La₆Rh₂Sn (C2/m, no. 12) | r²SCAN | electrons per atom (filled shells, La 5d): 2.2 | band centre from the Fermi level (filled shells, La 5d): -1.65 eV | electrons per atom (filled shells, La 4f): 0.2 | band centre from the Fermi level (filled shells, La 4f): -1.56 eV | electrons per atom (filled shells, Rh 4d): 8.2 | band centre from the Fermi level (filled shells, Rh 4d): -2.75 eV
Sr₂FeTeO₆ (P1̄, no. 2) | HSE | calculated least direct gap: 2.14 eV | calculated band gap with spin-orbit coupling: 1.96 eV
AuCu3-type TmPt₃ | r²SCAN | mean Bader charge (Tm): 1.74 e | mean Bader charge (Pt): -0.58 e
Ca₃Cu₂Sn₂P₄ (P3̄m1, no. 164) | r2SCAN+rVV10 | energy of formation: -0.81 eV/atom
BaCaCdAs₂ (Cmc2₁, no. 36) | r2SCAN + spin-orbit coupling | valence spin splitting: 17 meV | valence spin splitting coefficient α: 0.45 eV Å | conduction spin splitting: 0.00 meV
Cs₂BaPb₄ (Cmcm, no. 63) | r²SCAN | mean Bader basin volume (Cs): 45.0 Å³ | mean Bader basin volume (Ba): 33.8 Å³ | mean Bader basin volume (Pb): 49.3 Å³
CaMn₂P₂ (P3̄m1, no. 164) | r²SCAN | electrons per atom (filled shells, Mn 3d): 5.5 | band centre from the valence band top (filled shells, Mn 3d): -2.74 eV | electrons per atom (filled shells, P 3p): 4.6 | band centre from the valence band top (filled shells, P 3p): -2.68 eV
Er2Pt (Pnma) | r²SCAN | elastic constant (C11): 109 GPa | elastic constant (C12): 57.6 GPa | elastic constant (C13): 59.4 GPa | elastic constant (C22): 127 GPa | elastic constant (C23): 65.5 GPa | elastic constant (C33): 126 GPa
MnSnGe₂Br₈ (P1̄, no. 2) | r2SCAN+U+rVV10 | mean electron mass: 0.58 m_e
Bi₂Po₂Se (R3̄m, no. 166) | r2SCAN+rVV10 | hole mass (in the ab plane): 0.15 m_e | hole mass (along c): 0.087 m_e
CoAl₂ (I4/mmm, no. 139) | r²SCAN | field gradient Vzz (Co): -3.42 ×10²¹ V/m² | field gradient's asymmetry (Co): 0.00 | quadrupole coupling size (Co): 34.7 MHz | highest NQR line (Co): 7.44 MHz | field gradient Vzz (Al): -0.77 ×10²¹ V/m² | field gradient's asymmetry (Al): 0.00
CsRu(PO₄)₂ (R3̄, no. 148) | r²SCAN | volume: 15.5 Å³/atom